Calculations on the (110) surface of Ag2PdO2 [C2/m] (8.5 Å film) with DFT-r2SCAN yield a calculated minimum direct energy gap of 0.296 eV. With HISS, we obtain for the (11-20) surface of BeZn3Se4 [R3m] (5.8 Å film) a calculated minimum direct energy gap of 3.570 eV. Calculations on the (10-10) surface of potassium hafnium hydride (K$_{2}$HfH$_{6}$) [P-62m] (16.3 Å thick layer) with DFT-HSE06 yield a calculated minimum direct energy gap of 4.009 eV. Calculations on a (100)-oriented ordered Cd$_{0.6}$Hg$_{0.4}$S$_{0.8}$Se$_{0.2}$ surface [I-4m2] (8.3 Å thick layer) with DFT-HSE06 yield a calculated minimum direct energy gap of 1.780 eV. With HISS, we obtain for the (11-20) surface of LaPbSbO6 [P312] (5.5 Å film) a calculated minimum direct energy gap of 3.872 eV. With HISS, we obtain for the (101) surface of cadmium sulfide (CdS) [P4$_{2}$/mnm] (10.7 Å thick layer) a calculated minimum direct energy gap of 3.030 eV. Measurements on bulk CdS (hexagonal, P63mc) find a band gap of 2.42 eV. With DFT-PBEsol, we obtain for the (100) surface of magnesium titanium oxide (MgTiO$_{3}$) [P-1] (10.0 Å thick layer) a calculated minimum direct energy gap of 3.527 eV. When bulk MgTiO3 (R-3) is measured, the band gap is 3.7 eV (298 K). With DFT-HSE06, we obtain for a slab model of the (11-20) surface of francium lutetium sulfide (FrLuS$_{2}$) (around 8 Å in thickness, indices relative to the ordered structure's axes, outermost Fr exchanged for Rb) a calculated minimum direct energy gap of 3.203 eV. Calculations on a two-dimensional (2D) nanosheet of ordered W$_{0.5}$Mo$_{0.5}$S$_{0.5}$Se$_{1.5}$ [P2$_{1}$/m] (1 monolayer) with HSE06+D3 yield a calculated minimum direct energy gap of 2.168 eV. Calculations on the (11-20) surface of calcium magnesium arsenide (CaMg$_{5}$As$_{4}$) [P-3m1] (6.4 Å thick layer) with PBEsol+D3(BJ) yield a calculated minimum direct energy gap of 0.602 eV. Calculations on a (100)-oriented ordered Mg$_{0.6}$Hg$_{0.4}$Se surface [I-4m2] (4.3 Å thick layer) with MS1 yield a calculated minimum direct energy gap of 1.699 eV. With optB86b-vdW, we obtain for the (110) surface of CaYIr [F-43m] (16.6 Å film) (remark: doubtful: the gap is so narrow that the bands may be crossed or inverted) a calculated minimum direct energy gap of 0.059 eV. Calculations on the (0001) surface of beryllium oxide (BeO) [P6$_{3}$/m] (8.3 Å thick layer) with DFT-HSE06 yield a calculated minimum direct energy gap of 7.628 eV. As measured, bulk BeO (wurtzite, P63mc) has a band gap of 10.5 eV (approximate value). Calculations on a (11-20)-oriented SnPb$_{2}$SeTe$_{2}$ surface [P3m1] (4.4 Å thick layer) with SCAN yield a calculated minimum direct energy gap of 1.446 eV. With DFT-HSE06, we obtain for the (100) surface of beryllium cadmium selenide (BeCdSe$_{2}$) [Pna2$_{1}$] (6.7 Å thick layer) a calculated minimum direct energy gap of 3.008 eV. Calculations on the (010) surface of lithium magnesium indium oxide (LiMgInO$_{3}$) [Imm2] (10.7 Å thick layer) with MGGAC yield a calculated minimum direct energy gap of 3.264 eV.